Computed values

crystal, space group, theory, result
orthorhombic SrCaPb, "Pnma, no. 62", r2SCAN meta-GGA, conduction-band density of states effective mass 0.41 m_0; DOS effective mass m_d* for holes 0.86 m_0; average effective mass of holes with the r²SCAN functional 0.40 m_0; smallest vertical gap to the next band up among states near the conduction band edge 0.35 eV; m*_e along the lightest axis 0.11 m_0; maximum directional electron effective mass 0.83 m_0
monoclinic SmNbO4 (samarium niobate), "C2/c, no. 15", r2SCAN+rVV10, conduction-band density of states effective mass 2.23 m_0; DOS effective mass m_d* for holes 2.51 m_0; smallest vertical gap to the next band up among states near the conduction band edge 0.08 eV; m*_e along the lightest axis 0.98 m_0; maximum directional electron effective mass 2.11 m_0; magnitude of the exchange splitting of the conduction band edge 0.00 eV
spinel Lu2CdSe4, -, "r2SCAN+rVV10, without spin-orbit coupling, at 300 K", conduction-band density of states effective mass 0.20 m_0; DOS effective mass m_d* for holes 1.91 m_0
cubic Cd3ZnSe4, "P-43m, no. 215", r2SCAN meta-GGA, conduction-band density of states effective mass 0.11 m_0; DOS effective mass m_d* for holes 2.34 m_0; smallest vertical gap to the next band up among states near the conduction band edge 2.24 eV; m*_e along the lightest axis 0.11 m_0; maximum directional electron effective mass 0.11 m_0; magnitude of the exchange splitting of the conduction band edge 0.00 eV
gahnite (zinc aluminate), -, r2SCAN+rVV10, conduction-band density of states effective mass 0.37 m_0; DOS effective mass m_d* for holes 7.79 m_0; smallest vertical gap to the next band up among states near the conduction band edge 3.32 eV; m*_e along the lightest axis 0.38 m_0; maximum directional electron effective mass 0.38 m_0; magnitude of the exchange splitting of the conduction band edge 0.00 eV
orthorhombic Au2SiO3, "P212121, no. 19", r2SCAN meta-GGA, conduction-band density of states effective mass 3.37 m_0; DOS effective mass m_d* for holes 2.36 m_0; smallest vertical gap to the next band up among states near the conduction band edge 0.00 eV; m*_e along the lightest axis 0.73 m_0; maximum directional electron effective mass 5.13 m_0; magnitude of the exchange splitting of the conduction band edge 0.00 eV
monoclinic Cu2SiS3, "Cc, no. 9", r2SCAN meta-GGA, conduction-band density of states effective mass 0.32 m_0; DOS effective mass m_d* for holes 2.06 m_0; smallest vertical gap to the next band up among states near the conduction band edge 0.54 eV; m*_e along the lightest axis 0.23 m_0; maximum directional electron effective mass 0.43 m_0; magnitude of the exchange splitting of the conduction band edge 0.00 eV
NaGaO2, Pna21, r2SCAN meta-GGA, conduction-band density of states effective mass 0.37 m_0; DOS effective mass m_d* for holes 4.51 m_0; smallest vertical gap to the next band up among states near the conduction band edge 3.38 eV; m*_e along the lightest axis 0.36 m_0; maximum directional electron effective mass 0.39 m_0; magnitude of the exchange splitting of the conduction band edge 0.00 eV
Sr3In2O6, I4/mmm, "a calculation of effective masses (r2SCAN on HSE06's structure, without spin-orbit coupling)", conduction-band density of states effective mass 0.36 m_0; DOS effective mass m_d* for holes 2.03 m_0; average hole effective mass 0.94 m_0; smallest vertical gap to the next band up among states near the conduction band edge 1.92 eV; m*_e along the lightest axis 0.29 m_0; maximum directional electron effective mass 0.67 m_0
monoclinic Ca2Ni3O8, "C2/m, no. 12", "r2SCAN+U+rVV10, without spin-orbit coupling, at 300 K", conduction-band density of states effective mass 5.86 m_0; DOS effective mass m_d* for holes 6.34 m_0
tetragonal AgCd2AlTe4, "I-42m, no. 121", r2SCAN+rVV10, conduction-band density of states effective mass 0.12 m_0; DOS effective mass m_d* for holes 1.00 m_0; smallest vertical gap to the next band up among states near the conduction band edge 1.09 eV; m*_e along the lightest axis 0.13 m_0; maximum directional electron effective mass 0.13 m_0; magnitude of the exchange splitting of the conduction band edge 0.00 eV
triclinic Ga2SeS5, "P1, no. 1", "r2SCAN+rVV10, without spin-orbit coupling, at 300 K", conduction-band density of states effective mass 1.01 m_0; DOS effective mass m_d* for holes 2.38 m_0
orthorhombic InAl2N3, "Cmc21, no. 36", "a calculation of effective masses (r2SCAN on HSE06's structure, without spin-orbit coupling)", conduction-band density of states effective mass 0.28 m_0; DOS effective mass m_d* for holes 2.00 m_0; average hole effective mass 1.57 m_0; smallest vertical gap to the next band up among states near the conduction band edge 2.33 eV; m*_e along the lightest axis 0.28 m_0; maximum directional electron effective mass 0.29 m_0
wolframite-type manganese molybdate, "P2/c, no. 13", "r2SCAN+U+rVV10, without spin-orbit coupling, at 300 K", conduction-band density of states effective mass 3.74 m_0; DOS effective mass m_d* for holes 9.10 m_0
MgCdZn2O4, I-42m, r2SCAN meta-GGA, conduction-band density of states effective mass 0.23 m_0; DOS effective mass m_d* for holes 2.01 m_0; smallest vertical gap to the next band up among states near the conduction band edge 4.32 eV; m*_e along the lightest axis 0.23 m_0; maximum directional electron effective mass 0.24 m_0; magnitude of the exchange splitting of the conduction band edge 0.00 eV
Bi3SbO7, P-1, r2SCAN meta-GGA, conduction-band density of states effective mass 1.40 m_0; DOS effective mass m_d* for holes 5.54 m_0; smallest vertical gap to the next band up among states near the conduction band edge 0.37 eV; m*_e along the lightest axis 0.56 m_0; maximum directional electron effective mass 1.61 m_0; magnitude of the exchange splitting of the conduction band edge 0.00 eV